rhombohedral CsLi2PuBr6 [R3] was studied in r2SCAN+rVV10, where its magnetic moment per atom equals 0.50 μ_B/atom.
Within r2SCAN+rVV10, rhombohedral Cs8H5F3 [R-3m] is found to have an average Bader charge of Cs of 0.81 e, an average Bader charge of H of -0.76 e and an average Bader charge of F of -0.89 e.
orthorhombic Mg14TiVO16 [Pmmm] was studied in HSE06, where its maximum magnitude of the atomic-sphere moment μ(V) equals 2.19 Bohr magnetons and its maximum magnitude of the atomic-sphere moment μ(Ti) equals 1.28 Bohr magnetons.
CoIn4 [Im-3m] was studied in r2SCAN, where its average Bader volume per Co atom equals 14.7 Å³ and its average Bader volume per In atom equals 25.0 Å³.
monoclinic EuPdGe [P2_1/c] was studied in r2SCAN, where its Pd–Ge nearest-neighbor distance equals 2.45 Å and its Eu–Pd nearest-neighbor distance equals 3.03 Å.
tetragonal TiNi9Zn2 [P4/mmm] was studied in r2SCAN, where its principal component of the electric field gradient at the titanium site equals 0.14 ×10²¹ V/m², its quadrupole asymmetry parameter for titanium equals 0.00, its Ti quadrupolar coupling magnitude equals 0.838 MHz, its highest NQR transition frequency for Ti equals 0.180 MHz, its principal component of the electric field gradient at the zinc site equals 0.19 ×10²¹ V/m² and its quadrupole asymmetry parameter for zinc equals 0.00.
Within r2SCAN+rVV10, triclinic C12H7Cl4NO2S [P-1] is found to have a mean atomic volume of 12.9 A^3/atom.
Within HSE06, orthorhombic K2FeF5 [Pnma] is found to have a computed Eg of 5.22 eV.